DFT results

crystal & case & method & remark & Zn 1s XPS binding energy shift (initial-state approximation) referenced to the mean of all Zn sites in the defect-free film [eV] & initial-state zinc 1s core-electron binding energy minus that of the same atom without the defect [eV] \\
\hline
low-density a-InGaZnO4 model with ρ = 5.24 g·cm⁻³ & Zn atom (bonded to 4 O; 3.68 Å from the defect) at an O vacancy (charge 0; the missing O was bonded to 1 Ga and 3 Zn; nearest metals Ga at 1.6 Å, Zn at 1.7 Å, Zn at 2.5 Å, Zn at 2.6 Å and Zn at 3.7 Å) & DFT-r2SCAN & not checked against measurements; a learned potential made the glass; with the core hole its sign may differ & -0.18 & -0.10 \\